According to r2SCAN meta-GGA, BeSiAsP (space group I212121) has a formation energy of -0.37 eV/atom.

At the HSE06 hybrid DFT level, a Bi-site vacancy in SrBiO2Br (space group Cmcm) shows a double donor level (+/2+) above Ev of 0.32 eV, a double donor level (+/2+) below Ec of 3.94 eV, a donor level (0/+) above Ev of 1.14 eV, a donor level (0/+) below Ec of 3.11 eV, a triple acceptor level (3−/2−) above Ev of 1.82 eV and a triple acceptor level (3−/2−) below Ec of 2.44 eV.

According to r2SCAN+rVV10 with HSE06 band edges, a Ta-on-Zr substitution in ZrS2 (space group P63mc) (in the growth that favours it most) (remark: further charges may be stable) has a formation energy at the VBM for charge state +1 of -0.78 eV and a formation energy at the VBM for charge state -1 of 2.62 eV.

At the RPA+ on r2SCAN's orbitals level, Zr hopping between interstitial positions in zinc-blende ZnS (q=+2) (remark: this method missed its lab check) shows a migration energy for three-dimensional diffusion of 0.78 eV.

At the r2SCAN+rVV10 level, the AgHg2InS4(101) surface (space group I-42m) (half a plane of Ag termination above S) shows a calculated forbidden gap width at the crystal surface of 0.22 eV.

At the r2SCAN+rVV10 level, the LaY2ScSe6(0001) surface (space group R3) (Y termination above 3 Se and, on the other side, Sc termination above 3 Se) shows an average surface formation energy of 0.40 J m-2 and a mean direction-averaged surface stress (tensile positive) of 0.0 N/m.

According to r2SCAN meta-GGA, In and Mo on each other's sites in In6MoO12 (space group R-3) (charge: 0) has an energy cost of swapping two nearby atoms of 1.09 eV.

At the r2SCAN meta-GGA level, the Y2MnS4(010) surface (space group Cmc21) (S termination above S and Y) shows a local moment on the manganese atoms nearest the surface of 4.10 μB.

According to r2SCAN+rVV10, AgHgSI (space group Pmma) has a nearest-neighbour Hg–S distance of 2.40 Å, a nearest-neighbour Ag–S distance of 2.54 Å and a nearest-neighbour Ag–I distance of 2.82 Å.

According to r2SCAN+U, the (0001) surface of BaNi2V2O8 (space group R-3) (ending in half a plane of Ba over O) has a surface energy γ of 0.58 J m-2.

At the r2SCAN meta-GGA level, a random substitutional alloy of (BaxSr1−x)2CuO3 (x = 0.9) (space group Immm) shows a formation energy of -2.19 eV/atom.

According to r2SCAN+rVV10 with HSE06 band edges, interstitial H in CuIn3P2Te2 (space group P-4m2) (in the growth that favours it most) has a defect formation energy with EF halfway between the VBM and CBM of 1.71 eV.

According to r2SCAN meta-GGA, the (111) surface of MgCu2 (space group Fd-3m) (ending in half a plane of Cu over Mg) has a surface energy γ of 1.46 J m-2.

According to r2SCAN meta-GGA, the Ba2FeNi2N2(001) surface (space group Cmce) (half a plane of Fe termination above Ba) has a Δz of surface Fe (positive away from the slab center) of -0.22 Å.

According to r2SCAN with HSE06 band edges, Sb on Se's site in RuPSe (space group P21/c) (in the growth that favours it most) (remark: further charges may be stable) has a defect formation energy with EF halfway between the VBM and CBM of 1.07 eV.

According to r2SCAN meta-GGA, the (10-11) surface of NaNdS2 (space group R-3m) (ending in half a plane of Na over S) has a Δz of surface Na (positive away from the slab center) of -0.36 Å.

According to r2SCAN+U, the ZnVO3(110) surface (space group Cmcm) (Zn termination above 3 O) has a surface energy γ of 0.69 J m-2.

At the r2SCAN meta-GGA level, the CaIrO3(0001) surface (space group P6322) (half a plane of O termination above CaIr) shows an isotropic part of the surface stress tensor (positive for tension) of 0.5 N/m.

At the HSE06 hybrid DFT level, C8H6AgN3O2 (space group P21/c) shows a calculated 1L band gap of 3.54 eV.

According to r2SCAN meta-GGA, the NdFe2Si2(101) surface (space group I4/mmm) (half a plane of Nd termination above Fe) has an electron work function of 2.98 eV.

At the r2SCAN meta-GGA level, the ZnP2N4(02-21) surface (space group R-3) (P termination above N, P and ZnN3, from the bulk band edges) shows an IP of 6.65 eV.

At the r2SCAN meta-GGA level, the YbGa2Al2(001) surface (space group I4/mmm) (half a plane of Al termination above Ga) shows a surface energy γ of 1.33 J m-2.

According to r2SCAN+rVV10, a random substitutional alloy of HgTe1−xSx (x = 0.743) (space group F-43m) has an average Hg–Te bond length of 2.79 Å and an average Hg–S bond length of 2.57 Å.

According to r2SCAN+rVV10, the (20-1) surface of Al2Te5 (space group C2/m) (ending in Te over Te and Al) has a calculated forbidden gap width at the crystal surface of 1.17 eV.